DFT results

cubic intermetallic Sc2TcAg (space group Fm-3m, no. 225)
functional: r2SCAN
average volume per atom: 18.0 A^3/atom

tolovkite (IrSbS), (2 1 1)-oriented surface
functional: r2SCAN
remark: may be polar
surface energy σ: 1.57 J/m2

TlBiO2 (space group Pbcm)
functional: r2SCAN
modulus of elasticity in shear: 13 GPa
modulus of elasticity: 31 GPa

antifluorite Ca2Si, temperature: 300
functional: Boltzmann equation in r2SCAN
average lattice thermal conductivity at 300 K from the Boltzmann transport equation with r2SCAN: 9.00 W/(m·K)
lowest directional κL at 300 K (r2SCAN, phonon BTE): 9.00 W/(m·K)
anisotropy factor κ_lat(max)/κ_lat(min) at T = 300 K from the BTE with the r2SCAN meta-GGA: 1.00
mean relative phonon linewidth at 300 K (r2SCAN): 2.1 %
relative coherence contribution to the lattice thermal conductivity at 300 K (BTE, r2SCAN): 2.16 %